crystal	space group	system	method	remark	energy of formation [eV/atom]	experiment
Sn<sub>2</sub>RuNiLa	P4/nmm	-	r2SCAN+rVV10	doubtful: it includes the strain energy of another functional's geometry	-0.55	-
Ca<sub>3</sub>PBrCl<sub>2</sub>	P4/mmm	-	BEEF-vdW	-	-2.08	-
HgBe<sub>2</sub>CdTe<sub>4</sub>	I-42m	-	HSE06	-	-0.40	-
C10H18Br2N4S2Sn	P-1	-	GAM	doubtful: it includes the strain energy of another functional's geometry	-0.21	-
V<sub>2</sub>NbGe<sub>6</sub>	C222	-	optB88-vdW	doubtful: it includes the strain energy of another functional's geometry	-0.14	-
Y2H2BrI3	P-3m1	P-3m1 order with 20% unlike pairs	rev-vdW-DF2	-	-1.55	-
NbCuS<sub>3</sub>	P2<sub>1</sub>/m	-	HSE06+D3(BJ)	doubtful: it includes the strain energy of another functional's geometry	-0.84	-
AlGaRh<sub>2</sub>Fe<sub>2</sub>Ti<sub>2</sub>	P-4m2	-	BEEF-vdW	-	-0.69	-
Zn<sub>3</sub>MgSr<sub>4</sub>Ge<sub>4</sub>	Imm2	-	HSE06	doubtful: it includes the strain energy of another functional's geometry	-0.54	-
Na$_2$ScSbTe$_4$	P2/m	-	PET-OMat-S (machine-learned potential)	-	-0.83	-
Al<sub>3</sub>Ru<sub>3</sub>NbTi	Pmm2	-	PET-OMat-S (machine-learned potential)	-	-0.39	-
Au<sub>2</sub>BaGeS<sub>2</sub>Se<sub>2</sub>	P2<sub>1</sub>2<sub>1</sub>2	-	mBEEF	doubtful: it includes the strain energy of another functional's geometry	-0.83	-
Ti3Ru4Ni2Al3	P3m1	-	PBEsol	-	-0.73	-
Sn<sub>4</sub>TiC<sub>5</sub>	P3m1	-	PBEsol	-	0.60	-
Ga<sub>2</sub>Sr<sub>3</sub>O<sub>6</sub>	R-3c	-	r2SCAN	-	-2.56	-
rock-salt VC	Fm-3m	-	HSE06	doubtful: it includes the strain energy of another functional's geometry	-0.57	formation enthalpy -101 kJ/mol (298 K)